Ru(0001) slab, initially bare, with O surface coverage of 15.9 atoms per square nanometre, reaction 1/2 O2(g) → O(surface), lateral cell area of 0.76 nm² by r²SCAN+rVV10 (remark: this method missed its lab check) -> ΔE_r averaged over coverage from 0 to this value -2.45 eV, mean reaction energy between 11.9 nm⁻² and this coverage -1.73 eV
clean W(110) surface, reaction SiMe2(C2H4CF3)(NMe2) → SiMe2(C2H4CF3)* + NMe2* (SiMe2(C2H4CF3)(NMe2) = (dimethylamino)dimethyl(3,3,3-trifluoropropyl)silane), 1.13 nm² periodic slab, gas held at 10 Pa by transition-state theory on r²SCAN+rVV10 (remark: this method missed its lab check on sticking probabilities; a lower path may exist; crowded by its periodic images; the product can fall back, so it assumes a further step that takes 1 s; with estimated vibrations) -> log₁₀ of the net reaction rate per surface site (s⁻¹) at 150 °C, side reactions ignored 4.2, log₁₀ of the net reaction rate per surface site (s⁻¹) at 250 °C, side reactions ignored 4.2, log₁₀ of the net reaction rate per surface site (s⁻¹) at 350 °C, side reactions ignored 3.5, log₁₀ of the net reaction rate per surface site (s⁻¹) at 450 °C, side reactions ignored 0.9
H-free amorphous silicon oxycarbide with 9 at.% C (Si42C10O64 model), one He atom, guest at the saddle point in one glass model's migration bottleneck, inside a ring with 7 Si and 7 O members, centred 2.3 Å from the nearest atom before gas insertion, tightest contact He to O 2.38 Å by r²SCAN+rVV10 (remark: the glass is a bond-switching model) -> rigid-host harmonic ω_max of the guest 380 cm-1, 2nd largest harmonic wavenumber of the guest species with the host immobilized 250 cm-1
amorphous In-Ga-Zn-O (In:Ga:Zn = 4:1:1), metal with a share of the trapped electrons at an O vacancy holding one H (charge -1; with two electrons trapped on metals) by r²SCAN ΔSCF (remark: not checked against measurements; a learned potential made the glass; most sites may ionize in a larger cell; some sites aren't minima in HSE06; some sites include a lasting rearrangement of the glass; most sites are probably less stable than at charge +1) -> In 3d XPS BE shift variability between sites where the probed atom is In (1 SD, n = 13) 0.22 eV